Calculated properties

With CCSD(T)//ωB97X-D3(BJ), we obtain for the gas-phase dissociative electron attachment e⁻ + SMe → H2CS⁻ + H (parent molecule: methanethiyl radical) (remark: not checked against measurements) a thermodynamic threshold energy at 0 K of 1.71 eV.

Calculations on an O atom (in C4H12NOSi; bonded to C and Si; accepting an H bond from O) of the adsorbed product of the step O-SiMe2(NMe2)* + N2O → O-SiMe(NMe2)(OMe)* + N2 (earlier: SiMe2(NMe2)2 binds at O-H and loses NMe2 as HNMe2) on α-cristobalite SiO2(101) with 4.9 single silanols per nm² (coverage 0.61 per nm²) with HSE06 ΔSCF on r²SCAN+rVV10 geometries (remark: not checked against measurements; the product may have lower forms) yield an O 1s core-level shift with respect to N-bound O in gaseous N2O of -3.35 eV.

Calculations on wurtzite GaN alloyed with B at 20.8% of the cation sites (stress-free, one quasi-random Ga38B10N48 cell) with hybrid DFT (HSE06) (remark: not checked against measurements) yield a static dielectric constant in the c-plane, strain-clamped of 9.55 and a static relative permittivity ε_r along c at constant strain of 11.31.

Calculations on P incorporated on the O sublattice (P_{O}) in zinc indium gallium oxide (ZnInGaO4) (R3m, no. 160) (ordered model, (3 Ga + 1 Zn)-coordinated O site, charge -1, no free-carrier scattering, 1e20 defects/cm³) with PBEsol (partly with r²SCAN force constants) + T-matrix and Boltzmann transport (remark: the same calculation in r2SCAN missed its lab check on dopants that give free carriers; the defect's scattering is probably a little low; the real, disordered material conducts heat much less well) yield a mean inverse phonon lifetime at 0.5 THz from defect-induced force-constant changes alone of 0.12 ns⁻¹, a mean inverse phonon lifetime at 1 THz from defect-induced force-constant changes alone of 2.8 ns⁻¹, a mean inverse phonon lifetime at 1.5 THz from defect-induced force-constant changes alone of 40 ns⁻¹, a mean inverse phonon lifetime at 2 THz from defect-induced force-constant changes alone of 180 ns⁻¹, a mean inverse phonon lifetime at 3 THz from defect-induced force-constant changes alone of 84 ns⁻¹ and a mean inverse phonon lifetime at 4 THz from defect-induced force-constant changes alone of 92 ns⁻¹.

With r²SCAN-D4//ωB97X-D3(BJ), we obtain for gaseous ReI (name: rhenium monoiodide) (remark: not checked against measurements; probably a little low, as the bonds to iodine come out too short) an E(neutral) − E(anion) at the anion's equilibrium geometry of 1.68 eV.

With ωB97X-D3(BJ), we obtain for gaseous AlI3 (name: aluminium triiodide) a zero-point energy of 0.085 eV.

With r²SCAN+rVV10, we obtain for an isolated slab with 8 metal-atom layers built from bulk P21/c Hf0.5Zr0.5O2 in the (-101) orientation (Hf and Zr in alternate planes, with 3 × (O added as a peroxide) on each face per 35 Å² cell) (remark: not checked against measurements) a mean bond length of peroxide O bound to 3 cations (at the surface) of 2.21 Å and a mean Bader charge of peroxide O bound to 3 cations (at the surface) of -0.76 e.

With rev-vdW-DF2//r²SCAN+rVV10, we obtain for the reaction OH* + SiMe3(NHSiMe3) → hmds* + H2O (SiMe3(NHSiMe3) = hexamethyldisilazane) on amorphous HfO2 with 6.7 OH/nm² (1.19 nm² cell) (remark: not checked against measurements; one patch of a glass that a learned potential made) an energy change of reaction from isolated reactants to adsorbed products of -0.08 eV, an energy of the separated products relative to the separated reactants of 0.85 eV, an overall reaction energy, separated reactants to separated products (annealed surface) of 0.57 eV and a desorption energy E_des of the gas-phase product of 0.93 eV.